First-principles data

Q: What does DFT-PBEsol give for Sc2GaAlO6 in P-6m2 (+0.8% uniaxial strain along [0001])?
A: The direction-averaged hole mass m_h (harmonic mean) is 1.162 m0, the elastic strain energy is 0.371 meV/atom and the uniaxial tensile stress (negative in compression) is 1.693 GPa.